Formula	Case	Theory	Remark	Result
bare tungsten(110)	reaction Hf(NMe2)4 → C8H23HfN4* + H* (by C-H scission; Hf(NMe2)4 = tetrakis(dimethylamido)hafnium) at a full inhibitor layer of thiophene (bound by thiophene → C4H4S*; 2.7 per nm²), less one molecule per cell,, surface cell area 1.48 nm², p = 10 Pa	transition-state theory on r2SCAN+rVV10	not checked against measurements; assumes that the H is carried off; with estimated vibrations	base-10 logarithm of the per-site net rate in s⁻¹ at 150 °C, assuming no competing reactions 0.0; base-10 logarithm of the per-site net rate in s⁻¹ at 250 °C, assuming no competing reactions -1.3; base-10 logarithm of the per-site net rate in s⁻¹ at 350 °C, assuming no competing reactions -2.1
clean (0001) surface of ruthenium	N atom (in C8H24N4Ta; bonded to 2 C and Ta; N-C 1.44 to 1.46 Å, N-Ta 2.05 Å) of reacted Ta(NMe2)5 (split into C8H24N4Ta (on Ru) and C2H6N (on Ru)), adsorbed at a surface density of 0.99 × 10¹⁴ per cm²	r2SCAN on r2SCAN+rVV10 geometries	other products may be lower	ground-state Bader charge of N -1.22 e; Q_Bader of N (final state, incl. core-hole charge) -1.18 e; screening electrons gained by the adsorbate with the core hole (Bader count, which overstates charge transfer) 0.77